DFT results

Ce2ZnZrO6 in Fm-3m / DFT (PBE) / E_form -2.69 eV/atom
Th2PdAu3 in P-6m2 / DFT (PBEsol) / E_form -0.72 eV/atom
MgNbPBr in Pmm2 / DFT (PBEsol) / E_form -0.14 eV/atom
RuWCN in P3m1 / PBE+SOC (remark: doubtful: it includes the strain energy of another functional's geometry) / E_form 0.14 eV/atom
LiNiOS in P3m1 / r2SCAN meta-GGA (remark: doubtful: it includes the strain energy of another functional's geometry) / E_form -0.99 eV/atom
B-type Sc2O3 in C2/m / r2SCAN meta-GGA (remark: doubtful: it includes the strain energy of another functional's geometry) / E_form -3.82 eV/atom [expt.: Sc2O3 (Ia-3): formation enthalpy = -455.6 kcal/mol, or -3.951 eV/atom (298 K)]
LaGe2TaO6 in P4/mmm / DFT (PBEsol) / E_form -1.52 eV/atom
TiSTe in P-3m1 / PBE+D3(BJ) / E_form -0.95 eV/atom
ordered Sc0.8In0.2N in R-3m / vdW-DF-cx (remark: doubtful: it includes the strain energy of another functional's geometry) / E_form -1.68 eV/atom
Mo3Fe3SnGe in Pm / r2SCAN meta-GGA (remark: doubtful: it includes the strain energy of another functional's geometry) / E_form 0.15 eV/atom
SiO2 (silica) in P6_222 / PBE+D2 (remark: doubtful: it includes the strain energy of another functional's geometry) / E_form -2.81 eV/atom [expt.: SiO2 (amorphous, glass): formation enthalpy = -903.49 kJ/mol]
ZnGeN2 (zinc germanium nitride) in P-6m2 / PBE+D3(BJ) / E_form 0.68 eV/atom
AuCu3-type ScPd3 / DFT-LDA (remark: doubtful: it includes the strain energy of another functional's geometry) / E_form -0.84 eV/atom
Pd3Al in Pm-3m / SevenNet-l3i5 (machine-learned potential) / E_form -0.62 eV/atom
ZrTaCSi in R3m / revTPSS (remark: doubtful: it includes the strain energy of another functional's geometry) / E_form -0.65 eV/atom
HfGeSiN4 in Cm / PET-OMat-S+D3(BJ) (machine-learned potential) / E_form -0.83 eV/atom
EuCu6Al6 in C2/m / PBE+U / E_form -0.28 eV/atom
Co2ZnO3 in C2/m, spins ferromagnetic / DFT (PBEsol) (remark: doubtful: it includes the strain energy of another functional's geometry) / E_form -0.78 eV/atom
CdGeNSb in P3m1 / DFT (PBE) / E_form 0.27 eV/atom
BiVSe4 in Cm / DFT-LDA (remark: doubtful: it includes the strain energy of another functional's geometry) / E_form -0.32 eV/atom
AgCuAs2Te2 in Pmn2_1 / PET-OMat-S (machine-learned potential) / E_form -0.02 eV/atom
MnCdTe2 in P-3m1 / DFT (PBEsol) / E_form -0.08 eV/atom
BaNaSi4 in P2/m / DFT-LDA (remark: doubtful: it includes the strain energy of another functional's geometry) / E_form -0.19 eV/atom
InGa7N8 in Cmm2 / MACE-MPA-0 (machine-learned potential) (remark: doubtful: it includes the strain energy of another functional's geometry) / E_form -0.21 eV/atom